Computed values

| Formula | Case | Functional | Remark | Hf 4f7/2 BE (vs. E_vac of the adsorbate-free surface, one-point calibration to experiment) [eV] |
|---|---|---|---|---|
| amorphous HfO2 with 6.7 OH groups/nm² | surface Hf atom (bonded to 6 O, and to N of the adsorbate; 3.3 Å below the adsorbate-free surface's top heavy atom) beside intact adsorbed N2H4, coverage 0.84 per nm² | PBEsol ΔSCF on r2SCAN+rVV10 geometries | its lab check passed, but had no case like this; one small patch, and a learned potential made the glass; its calibration, in a metal, may not carry over; less sure for a transition metal in a compound | 20.44 |